LAK on r²SCAN geometries run on amorphous InGaZnO4 of low density (5.53 g/cm³), Ga atom (bonded to 4 O; 3.82 Å from the defect) at an O vacancy holding two H (charge +2; as one H on metal and a hydroxyl; the missing O was bonded to 1 In, 1 Ga and 1 Zn; nearest metals Zn at 1.9 Å, In at 2.1 Å, Ga at 2.7 Å, Zn at 3.4 Å and Zn at 3.4 Å) (remark: such values missed their lab check; a learned potential made the glass) finished: ⁷¹Ga quadrupolar coupling constant C_Q = 18.1 MHz